Calculated properties

Calculations on neutral Ag on the In site (site 1 of 2) in Ag12In3Sn in Fmmm, no. 69 (simulation box of 32 atoms) with HSE06 yield an electronic DOS in a window of about ±0.4 eV centered on the Fermi energy of 0.268 states/eV per atom.
Calculations on a neutral Ti-site vacancy in MgTiPd in P4/nmm, no. 129 (simulation box of 54 atoms) with r2SCAN+rVV10 yield an electronic DOS in a window of about ±0.4 eV centered on the Fermi energy of 0.602 states/eV per atom.
Calculations on a Sb substitutional on Si (site 5 of 5) in VMo4Si10 in I4/mmm, no. 139 (5% Sb-doped) with TM yield an electronic DOS in a window of about ±0.4 eV centered on the Fermi energy of 0.185 states/eV per atom.
Calculations on a neutral Co vacancy in Co2Ga2Sn in P-3m1 (30-atom cell) with PBEsol yield an electronic DOS in a window of about ±0.4 eV centered on the Fermi energy of 0.679 states/eV per atom.
Calculations on neutral Al on the Zr site in Zr2PtPdAl2 in P-6m2, no. 187 (simulation box of 36 atoms) with LDA yield an electronic DOS in a window of about ±0.4 eV centered on the Fermi energy of 0.593 states/eV per atom.
Calculations on Ag substituting for Cu (site 3 of 4) in MgY3Cu8 in Cm (1 in 24) with HISS yield an electronic DOS in a window of about ±0.4 eV centered on the Fermi energy of 0.457 states/eV per atom.
With r2SCAN+SOC, we obtain for a neutral Ta-site vacancy in TaNb5C3 in R3, no. 146 (simulation box of 36 atoms) an electronic DOS in a window of about ±0.4 eV centered on the Fermi energy of 0.483 states/eV per atom.
With PBEsol, we obtain for a neutral Hf-site vacancy (next to 12 Co, 1 Hf and 3 Nb) in Hf3NbCo8 in R3m, no. 160 (simulation box of 36 atoms) an electronic DOS in a window of about ±0.4 eV centered on the Fermi energy of 1.348 states/eV per atom, a total spin magnetic moment of the cell of 0.001 Bohr magnetons and a maximum atom-resolved spin moment of 0.000 Bohr magnetons.
With optB86b-vdW, we obtain for a S substitutional on O in iridium(IV) oxide in P4_2/mnm, no. 136 (substitution level 1/16) an electronic DOS in a window of about ±0.4 eV centered on the Fermi energy of 0.471 states/eV per atom.
Calculations on As substituting for O in CdO in Fm-3m (12.5% As) with WC yield an electronic DOS in a window of about ±0.4 eV centered on the Fermi energy of 0.279 states/eV per atom.
With v2-sregTM, we obtain for LaFeSi3 in I4mm, no. 107 an electronic DOS in a window of about ±0.4 eV centered on the Fermi energy of 0.472 states/eV per atom.
With r2SCAN, we obtain for ScPt2Zn2Ga2 in R-3m, no. 166 an electronic DOS in a window of about ±0.4 eV centered on the Fermi energy of 0.394 states/eV per atom.
Calculations on neutral N at an interstitial site in MnPt5P in P4/mmm, no. 123 (simulation box of 28 atoms) with vdW-DF2 yield an electronic DOS in a window of about ±0.4 eV centered on the Fermi energy of 0.439 states/eV per atom, a spin polarization ratio near the Fermi energy of 13.37 %, a total spin magnetic moment of the cell of 17.26 Bohr magnetons and a maximum atom-resolved spin moment of 3.826 Bohr magnetons.
Calculations on a neutral N interstitial in Zr8N7 in C2/m (30-atom cell) with r2SCAN yield an electronic DOS in a window of about ±0.4 eV centered on the Fermi energy of 0.331 states/eV per atom.
Calculations on neutral Nb on the vanadium site in NbVC in C2/m, no. 12 (simulation box of 36 atoms) with r2SCAN+SOC yield an electronic DOS in a window of about ±0.4 eV centered on the Fermi energy of 0.513 states/eV per atom.
Calculations on Hf2TiVTa4Ge4 in Amm2, no. 38 with BEEF-vdW yield an electronic DOS in a window of about ±0.4 eV centered on the Fermi energy of 0.568 states/eV per atom.
With PBEsol, we obtain for a neutral Ti vacancy in Ti4RhBi2 in C2/c (28-atom cell) (remark: doubtful: the average over energy may be far from the value at the Fermi level itself, and can even change the other way) an electronic DOS in a window of about ±0.4 eV centered on the Fermi energy of 1.072 states/eV per atom.
Calculations on BaNi3Ge2 in P6_3/mmc, no. 194 with HSE06 yield an electronic DOS in a window of about ±0.4 eV centered on the Fermi energy of 0.466 states/eV per atom.
Calculations on a Co substitutional on Pt (4-fold site) in Ba2Pt3CuGe4 in C222, no. 21 (substitution level 1/9) with r2SCAN yield an electronic DOS in a window of about ±0.4 eV centered on the Fermi energy of 0.517 states/eV per atom.
With HLE17, we obtain for a neutral P-site vacancy in Sc3P in Pnma, no. 62 (simulation box of 32 atoms) an electronic DOS in a window of about ±0.4 eV centered on the Fermi energy of 1.312 states/eV per atom.
Calculations on a neutral P interstitial in HfZr3P4 in P3m1 (32-atom cell) with r2SCAN+D3(BJ) yield an electronic DOS in a window of about ±0.4 eV centered on the Fermi energy of 0.396 states/eV per atom.
With HSE06, we obtain for a Ta substitutional on Mo (site 1 of 2) in ordered NbW0.25Mo0.75 in P4/mmm, no. 123 (substitution level 1/12) an electronic DOS in a window of about ±0.4 eV centered on the Fermi energy of 0.633 states/eV per atom.
With HSE06, we obtain for a neutral Au-site vacancy in Ba2AuCu in Amm2, no. 38 (simulation box of 24 atoms) an electronic DOS in a window of about ±0.4 eV centered on the Fermi energy of 0.637 states/eV per atom.
Calculations on Zr8C4O in P-4m2, no. 115 with PBEsol yield an electronic DOS in a window of about ±0.4 eV centered on the Fermi energy of 0.539 states/eV per atom.